Calculated properties

We ran r²SCAN on indium arsenide (F-43m, No. 216) (tensile loading in the [111] direction, uniaxial stress state) and found that its interatomic distance of the most elongated In-As neighbor pair at 12.5% strain in tension is 2.889 Å, its interatomic distance of the most elongated In-As neighbor pair at 15% strain in tension is 2.974 Å, its interatomic distance of the most elongated In-As neighbor pair at 16.4% strain in tension is 3.031 Å, its interatomic distance of the most elongated In-As neighbor pair at 17.5% strain in tension is 3.076 Å, its interatomic distance of the most elongated In-As neighbor pair at 18.8% strain in tension is 3.141 Å and its interatomic distance of the most elongated In-As neighbor pair at 20% strain in tension is 3.207 Å.